With HSE06 hybrid DFT, we obtain for Sn substituting for Ga (site 1 of 2) in CaGa4O7 in C2/c (1 in 8) a calculated widest gap near the Fermi level of 3.839 eV and a calculated gap between filled and empty levels of 0.000 eV.
Calculations on Re substituting for Nb in LiNbO2 in P63/mmc (1 in 8) with RS-DDH yield a calculated widest gap near the Fermi level of 0.920 eV, a calculated gap between filled and empty levels of 0.825 eV, a net spin moment of the cell of 2 μB and a largest spin moment on one atom of 0.663 μB.